* wurtzite AlN in P63mc, C on N's site next to a vacancy of Al, net spin 1 μB at charge +3 and 0 μB at charge +2: DD-r2SCAN (remark: it has rearranged away from the named sites; the same atoms are lower as another defect; an unsure charge correction; the carrier changes its orbital on the way; from an extrapolated curve; such barriers missed their lab check, and real ones can be far lower) classical capture barrier from the configuration-coordinate curves (hole capture at charge +2) 0.04 eV
* alpha-Al2O3 in R-3c, Ag on Al's site, net spin 2 μB at charge 0 and 1 μB at charge -1: DFT-r2SCAN (remark: such barriers missed their lab check, and real ones can be far lower) classical capture barrier from the configuration-coordinate curves (hole capture at charge -1) 0.55 eV, Marcus capture barrier (hole capture at charge -1) 0.40 eV
* monoclinic hafnium oxide, H interstitial defect adjacent to Hf-site Sn, μ_tot(q = 0) = 1 μB, μ_tot(q = -1) = 0 μB, q = 0 in a metastable atomic configuration: DFT-r2SCAN (remark: one charge is never the lowest (negative U); it has rearranged away from the named sites; the host also self-traps holes; from an extrapolated curve; such barriers missed their lab check, and real ones can be far lower) classical capture barrier from the configuration-coordinate curves (hole capture at charge -1) 0.07 eV
* hexagonal La2O3 in P-3m1, Sb on La's site, net spin 1 μB at charge -1 and 0 μB at charge -2, in a metastable form at charge -2: HISS (remark: one charge is never the lowest (negative U); such barriers missed their lab check, and real ones can be far lower) classical capture barrier from the configuration-coordinate curves (electron capture at charge -1) 0.01 eV, Marcus capture barrier (electron capture at charge -1) 0.01 eV
* zinc-blende GaAs in F-43m, Sn on As's site, net spin 1 μB at charge 0 and 0 μB at charge -1: DD-r2SCAN (remark: such barriers missed their lab check, and real ones can be far lower) classical capture barrier from the configuration-coordinate curves (electron capture at charge 0) 0.84 eV
* beta-Si3N4 in P63/m, C on Si's site next to a vacancy of N, on the N site with 3 Si neighbours at a mean 1.73 Å, net spin 1 μB at charge +2 and 0 μB at charge +1: DFT-HSE06 (remark: one charge is never the lowest (negative U); such barriers missed their lab check, and real ones can be far lower) classical capture barrier from the configuration-coordinate curves (hole capture at charge +1) 0.23 eV
* gallium nitride, H interstitial defect adjacent to a F interstitial defect, net spin moment: 0 μB for charge +2, 1 μB for charge +1: DD-r2SCAN (remark: the same atoms are lower as another defect; it has rearranged away from the named sites; one vibration describes it poorly; from an extrapolated curve; such barriers missed their lab check, and real ones can be far lower) classical capture barrier from the configuration-coordinate curves (electron capture at charge +2) 0.52 eV, Marcus capture barrier (electron capture at charge +2) 0.12 eV, Marcus capture barrier (hole capture at charge +1) 0.30 eV
* silicon, Pt on a lattice site adjacent to N on a lattice site, net spin moment: 0 μB for charge +1, 1 μB for charge 0: DD-r2SCAN (remark: one charge is never the lowest (negative U); from an extrapolated curve; such barriers missed their lab check, and real ones can be far lower) classical capture barrier from the configuration-coordinate curves (electron capture at charge +1) 0.64 eV, classical capture barrier from the configuration-coordinate curves (hole capture at charge 0) 0.35 eV
* HZO in Pc, Hf-site Ge, net spin moment: 0 μB for charge 0, 1 μB for charge -1: HISS (remark: one charge is never the lowest (negative U); one vibration describes it poorly; from an extrapolated curve; such barriers missed their lab check, and real ones can be far lower) classical capture barrier from the configuration-coordinate curves (electron capture at charge 0) 0.06 eV, Marcus capture barrier (electron capture at charge 0) 0.03 eV
* InGaZnO4 in P2/m, Sn on In's site next to a vacancy of Zn, with its cations ordered, on the In site with 6 O neighbours at a mean 2.19 Å, net spin 1 μB at charge 0 and 0 μB at charge -1: HISS (remark: one charge is never the lowest (negative U); such barriers missed their lab check, and real ones can be far lower) classical capture barrier from the configuration-coordinate curves (electron capture at charge 0) 0.19 eV, Marcus capture barrier (electron capture at charge 0) 0.21 eV, classical capture barrier from the configuration-coordinate curves (hole capture at charge -1) 0.00 eV, Marcus capture barrier (hole capture at charge -1) 0.00 eV
* rutile titanium dioxide, Ti-site Mg, μ_tot(q = 0) = 0 μB, μ_tot(q = -1) = 1 μB, q = -1 in a metastable atomic configuration: HISS (remark: the same atoms are lower as another defect; one charge is never the lowest (negative U); depends on the cell's size; such barriers missed their lab check, and real ones can be far lower) classical capture barrier from the configuration-coordinate curves (electron capture at charge 0) 0.01 eV, Marcus capture barrier (electron capture at charge 0) 0.01 eV
* beta-gallium oxide, vacancy on the O sublattice adjacent to O-site N, first O site 4-coordinate by Ga, mean 2.01 Å, second O site 3-coordinate by Ga, mean 1.87 Å, spin-only moments 1 μB (charge 0) and 0 μB (charge -1), charge 0 in a higher-lying local minimum: DFT-r2SCAN (remark: one charge is never the lowest (negative U); the host also self-traps holes; from an extrapolated curve; such barriers missed their lab check, and real ones can be far lower) classical capture barrier from the configuration-coordinate curves (hole capture at charge -1) 0.06 eV
* 4H-silicon carbide, F interstitial defect adjacent to Si-site Mg, at the h site of Si, total magnetic moment 0 μ_B for q = -1 and 1 μ_B for q = -2, metastable configuration for q = -1: HISS (remark: a lower electronic state was found; one charge is never the lowest (negative U); one vibration describes it poorly; such barriers missed their lab check, and real ones can be far lower) classical capture barrier from the configuration-coordinate curves (electron capture at charge -1) 2.32 eV
* low quartz (silica), Si-site Hf adjacent to O-site F, μ_tot(q = 0) = 1 μB, μ_tot(q = -1) = 0 μB, q = -1 in a metastable atomic configuration: DFT-HSE06 (remark: it has rearranged away from the named sites; one charge is never the lowest (negative U); one vibration describes it poorly; such barriers missed their lab check, and real ones can be far lower) classical capture barrier from the configuration-coordinate curves (electron capture at charge 0) 0.20 eV, Marcus capture barrier (electron capture at charge 0) 0.20 eV, classical capture barrier from the configuration-coordinate curves (hole capture at charge -1) 1.99 eV, Marcus capture barrier (hole capture at charge -1) 0.93 eV
* monoclinic zirconia in P21/c, Zr-site Au, μ_tot(q = -2) = 1 μB, μ_tot(q = -3) = 0 μB, q = -3 in a metastable atomic configuration: HISS (remark: such barriers missed their lab check, and real ones can be far lower) classical capture barrier from the configuration-coordinate curves (electron capture at charge -2) 0.03 eV, Marcus capture barrier (electron capture at charge -2) 0.01 eV
* zinc oxide, O-site P, net spin moment: 1 μB for charge +2, 0 μB for charge +1: DFT-HSE06 (remark: one charge is never the lowest (negative U); such barriers missed their lab check, and real ones can be far lower) classical capture barrier from the configuration-coordinate curves (electron capture at charge +2) 0.11 eV, Marcus capture barrier (electron capture at charge +2) 0.08 eV, Marcus capture barrier (hole capture at charge +1) 0.02 eV
* bixbyite indium oxide in Ia-3, In-site Au, In site, CN = 6 (O), d_avg = 2.18 Å, M = 1 μB (q = +1), 0 μB (q = 0), metastable at q = 0: DFT-HSE06 (remark: one charge is never the lowest (negative U); such barriers missed their lab check, and real ones can be far lower) classical capture barrier from the configuration-coordinate curves (electron capture at charge +1) 0.01 eV, Marcus capture barrier (electron capture at charge +1) 0.00 eV
* gallium phosphide, P-site Sn, net spin moment: 2 μB for charge +1, 1 μB for charge 0: HISS (remark: the spin is unsure; from an extrapolated curve; such barriers missed their lab check, and real ones can be far lower) classical capture barrier from the configuration-coordinate curves (electron capture at charge +1) 2.31 eV, classical capture barrier from the configuration-coordinate curves (hole capture at charge 0) 0.01 eV
* rutile germanium dioxide, Ge-site W, net spin moment: 1 μB for charge +1, 2 μB for charge 0: DFT-r2SCAN (remark: one charge would lose its carrier to a band; such barriers missed their lab check, and real ones can be far lower) classical capture barrier from the configuration-coordinate curves (electron capture at charge +1) 0.25 eV, classical capture barrier from the configuration-coordinate curves (hole capture at charge 0) 1.06 eV